Computed values

Q: What does rSCAN give for ordered Si0.5Sn0.5 in Fmmm, #69 (-2.4% biaxial strain in the (010) plane)?
A: The elastic strain energy is 13.10 meV/atom and the mean in-plane normal stress in the tension-positive convention is -2.957 GPa.

Q: What does PET-OMat-S (machine-learned potential) give for NaTiSSe in Pmm2, #25 (+3% biaxial strain in the (001) plane)?
A: The elastic strain energy is 5.424 meV/atom and the mean in-plane normal stress in the tension-positive convention is 1.053 GPa.

Q: What does PBE+D3 give for BaSnO2 in P4mm, #99 (-1.5% biaxial strain in the (001) plane)?
A: The elastic strain energy is 1.889 meV/atom and the mean in-plane normal stress in the tension-positive convention is -1.071 GPa.

Task: estimate the PET-OMat-S (machine-learned potential) result for MnFe2 in Fmmm (-4.5% biaxial strain in the (001) plane, other dimensions held).
Answer: elastic strain energy 60.28 meV/atom and mean in-plane normal stress in the tension-positive convention -19.89 GPa